Task: estimate the harmonic transition-state theory on optB88-vdW//rev-vdW-DF2 result for the reaction Ru(Me-amd)2(CO)2* → Ru(Me-amd)(CO)2* + Me-amd* on Ru(0001) (Me-amd: N,N'-dimethylacetamidinate) (remark: the same calculation in rev-vdW-DF2 missed its lab check on barriers; a ligand is bound by another atom than usual; DFT didn't follow the whole path).
Answer: log10 of the reverse rate coefficient in s⁻¹ per surface site at 300 °C, for unit coverages of the reacting species 5.8

Q: What does harmonic transition-state theory on RPBE//rev-vdW-DF2 give for the formation of 2 OH* from H2O2* on Mo(110) with acac preadsorbed at an areal density of 2.3 nm⁻² (1.75 nm² cell, acac: acetylacetonate) (remark: the layer rearranges into a lower form than its reference; the layer has a lower arrangement that the search missed; no saddle, as the path falls straight to the products; may be too fast, as any rise to the separated fragments isn't counted; a reactant or product has no intact minimum)?
A: The log10 of the reverse rate coefficient in s⁻¹ per surface site at 300 °C, for unit coverages of the reacting species is -26.3.

Q: What does harmonic transition-state theory on RPBE//rev-vdW-DF2 give for SiF3N(CH3)2* → SiF2N(CH3)2* + F* on Co/Si-terminated CoSi2(110) (remark: the saddle is mainly another motion than the bond's breaking)?
A: The log10 of the reverse rate coefficient in s⁻¹ per surface site at 300 °C, for unit coverages of the reacting species is 2.7 and the log10 of the reaction probability per incident gas molecule at 300 °C is -16.7.

Q: What does harmonic transition-state theory on r2SCAN+rVV10//rev-vdW-DF2 give for the reaction Al(CH3CH(CH2)CH3)3Cl* + TiCpCl2* → Al(CH3CH(CH2)CH3)2Cl* + Ti(CH3CH(CH2)CH3)CpCl2* on Al-terminated Al3Ti(110) (remark: the same calculation in rev-vdW-DF2 missed its lab check on barriers; an adsorbate's ring lies on the surface, and has nearly left its metal; may include the slab's own magnetism; further bonds break past the saddle)?
A: The log10 of the reverse rate coefficient in s⁻¹ per surface site at 300 °C, for unit coverages of the reacting species is -0.3.

Q: What does harmonic transition-state theory on rev-vdW-DF2 give for HCOOH* → CHOH* + O* on Rh(111) already carrying 3.0 × 10¹⁴ PF3/cm² (A = 1.01 nm²) (remark: this method missed its lab check on clean surfaces' barriers; an adsorbed state may be short-lived; the barrier may be too high, as the path starts above the reactants' lowest state)?
A: The log10 of the reverse rate coefficient in s⁻¹ per surface site at 300 °C, for unit coverages of the reacting species is 5.7.

Q: What does harmonic transition-state theory on RPBE//rev-vdW-DF2 give for the splitting of adsorbed SiH3CH3 into adsorbed SiH2CH3 and one hydrogen adatom on the silicon-terminated (10-11) plane of hexagonal MoSi2?
A: The log10 of the reverse rate coefficient in s⁻¹ per surface site at 300 °C, for unit coverages of the reacting species is 1.3 and the log10 of the reaction probability per incident gas molecule at 300 °C is -10.2.

Task: estimate the harmonic transition-state theory on RPBE//rev-vdW-DF2 result for the decomposition SiH3CH3* → CH3* + SiH3* at 0.6 iPr-dad nm⁻² precoverage on Ni/Si-terminated NiSi(111) (1.54 nm² cell, iPr-dad: 1,4-diisopropyl-1,4-diazabutadiene) (remark: a lower path, on which other bonds change too, may exist).
Answer: log10 of the reverse rate coefficient in s⁻¹ per surface site at 300 °C, for unit coverages of the reacting species -14.2 and log10(s_r) at 300 °C, with s_r the reactive sticking coefficient without blocking by the layer -21.7

Q: What does harmonic transition-state theory on r2SCAN+rVV10//rev-vdW-DF2 give for the reaction Al(iPr-amd)(C2H5)2* → Al(iPr-amd)(C2H5)* + C2H5* on Al-terminated NiAl(100) (iPr-amd: N,N'-diisopropylacetamidinate) (remark: the same calculation in rev-vdW-DF2 missed its lab check on barriers)?
A: The log10 of the reverse rate coefficient in s⁻¹ per surface site at 300 °C, for unit coverages of the reacting species is -0.1 and the log10 of the reaction probability per incident gas molecule at 300 °C is 0.0.

Task: estimate the harmonic transition-state theory on r2SCAN+rVV10//rev-vdW-DF2 result for the reaction Al(CH3)3* → Al(CH3)2* + CH3* on Al-terminated RuAl(100) precovered with 6.5 CH3 per nm² (1.07 nm² cell) (remark: the same calculation in rev-vdW-DF2 missed its lab check on clean surfaces' barriers; the layer rearranges into a higher form than its reference, and a lower one may exist; an adsorbed state may be short-lived; only an estimate, as no saddle converged).
Answer: log10 of the reverse rate coefficient in s⁻¹ per surface site at 300 °C, for unit coverages of the reacting species 5.0

Q: What does harmonic transition-state theory on optB88-vdW//rev-vdW-DF2 give for the reaction Cu(dmap)2* + H* → Cu(dmap)* + Hdmap* on Al/Cu-terminated θ-CuAl2(101) (Hdmap: 1-dimethylamino-2-propanol, dmap: 1-dimethylamino-2-propoxide) (remark: the same calculation in rev-vdW-DF2 missed its lab check on barriers; the barrier may be far too high, as the path may not begin at the reactant's lowest pose; only an estimate, as no saddle converged)?
A: The log10 of the reverse rate coefficient in s⁻¹ per surface site at 300 °C, for unit coverages of the reacting species is 5.1.

Task: estimate the harmonic transition-state theory on RPBE//rev-vdW-DF2 result for CH3CH2OH(a) → CH2CH2OH(a) + H(a) on Ir(111) precovered with 1.9 hexafluoroacetylacetonato ligands/nm² (1.61 nm² cell, hfac: hexafluoroacetylacetonate).
Answer: log10 of the reverse rate coefficient in s⁻¹ per surface site at 300 °C, for unit coverages of the reacting species 11.4

Task: estimate the harmonic transition-state theory on RPBE//rev-vdW-DF2 result for the splitting of surface-bound Si2H6 into adsorbed SiH3SiH2 and one hydrogen adatom on the silicon-terminated (10-12) face of NbSi2 precovered with 6.5 bromine atoms per square nanometer (A = 1.53 nm²) (remark: the surface itself rearranges; the layer rearranges into a higher form than its reference, and a lower one may exist; an adsorbed state may be short-lived; the saddle has no imaginary mode on a rigid slab; DFT didn't follow the whole path).
Answer: log10 of the reverse rate coefficient in s⁻¹ per surface site at 300 °C, for unit coverages of the reacting species 5.6

Q: What does harmonic transition-state theory on optB88-vdW//rev-vdW-DF2 give for the reaction TiCpCl3* + SiCl3* → TiCpCl2* + SiCl4* on Si-terminated C49-TiSi2(021) (axes a < c < b) (remark: the same calculation in rev-vdW-DF2 missed its lab check on barriers; the surface itself rearranges; a lower path, on which other bonds change too, may exist)?
A: The log10 of the reverse rate coefficient in s⁻¹ per surface site at 300 °C, for unit coverages of the reacting species is -6.0.

Task: estimate the harmonic transition-state theory on rev-vdW-DF2 result for the SiI3N(C(CH3)(NCH3))(CH3)* → SiI2N(C(CH3)(NCH3))(CH3)* + I* step on ScSi(010) (Sc/Si termination, axes c < a < b) (remark: this method missed its lab check on barriers; it probably has a faster way to split; no saddle, as the path falls straight to the products; a reactant or product has no intact minimum; further bonds break past the saddle).
Answer: log10 of the reverse rate coefficient in s⁻¹ per surface site at 300 °C, for unit coverages of the reacting species -11.3

Task: estimate the harmonic transition-state theory on RPBE//rev-vdW-DF2 result for the reaction WH2Cp2* + H* → WH2(Cp)* + CpH* on W(110) (remark: the saddle is only one stage's, and another may be higher; the barrier may be far too high, as the path may not begin at the reactant's lowest pose; DFT didn't follow the whole path).
Answer: log10 of the reverse rate coefficient in s⁻¹ per surface site at 300 °C, for unit coverages of the reacting species 1.3

Task: estimate the harmonic transition-state theory on RPBE//rev-vdW-DF2 result for the reaction Si3H8* → SiH3SiHSiH3* + H* on Si-terminated TaSi2(10-12) precovered with 11.8 Si per nm² (1.53 nm² cell).
Answer: log10 of the reverse rate coefficient in s⁻¹ per surface site at 300 °C, for unit coverages of the reacting species -4.5 and log10 of the reaction probability per incident gas molecule at 300 °C -13.5

Task: estimate the harmonic transition-state theory on rev-vdW-DF2 result for the reaction ZrBr* + H* → Zr* + HBr* on Al-terminated D023-ZrAl3(110) (remark: this method missed its lab check on barriers).
Answer: log10 of the reverse rate coefficient in s⁻¹ per surface site at 300 °C, for unit coverages of the reacting species 12.7

Q: What does harmonic transition-state theory on optB88-vdW//rev-vdW-DF2 give for the reaction I2* → 2 I* on Ru/Si-terminated CsCl-type RuSi(110) (remark: the same calculation in rev-vdW-DF2 missed its lab check on barriers; no saddle, as the path falls straight to the products; a reactant or product has no intact minimum)?
A: The log10 of the reverse rate coefficient in s⁻¹ per surface site at 300 °C, for unit coverages of the reacting species is -4.5.

Task: estimate the harmonic transition-state theory on r2SCAN+rVV10//rev-vdW-DF2 result for the reaction HfCp2NCl* → HfCp2N* + Cl* on Hf/N-terminated HfN(100) (remark: the same calculation in rev-vdW-DF2 missed its lab check on barriers; an adsorbate's ring lies on the surface, and has nearly left its metal).
Answer: log10 of the reverse rate coefficient in s⁻¹ per surface site at 300 °C, for unit coverages of the reacting species -1.8

Task: estimate the harmonic transition-state theory on rev-vdW-DF2 result for the dissociation of adsorbed SiH2Cl2 into adsorbed SiH2Cl and adsorbed Cl on the Si-terminated (011) surface of IrSi (b < a < c setting) precovered with 7.6 Si per nm² (A = 1.57 nm²) (remark: this method missed its lab check on clean surfaces' barriers; the surface itself rearranges).
Answer: log10 of the reverse rate coefficient in s⁻¹ per surface site at 300 °C, for unit coverages of the reacting species 0.3

Task: estimate the harmonic transition-state theory on optB88-vdW//rev-vdW-DF2 result for the splitting of surface-bound Si3H8 into adsorbed SiH3SiHSiH3 and one hydrogen adatom on the silicon-terminated (110) face of Mo3Si precovered with 8.9 chlorine atoms per square nanometer (A = 1.35 nm²) (remark: the same calculation in rev-vdW-DF2 missed its lab check on clean surfaces' barriers; the layer rearranges into a higher form than its reference, and a lower one may exist; the saddle has no imaginary mode on a rigid slab; the barrier may be too low, as DFT didn't follow the whole path; the saddle is mainly another motion than the bond's breaking).
Answer: log10 of the reverse rate coefficient in s⁻¹ per surface site at 300 °C, for unit coverages of the reacting species -3.6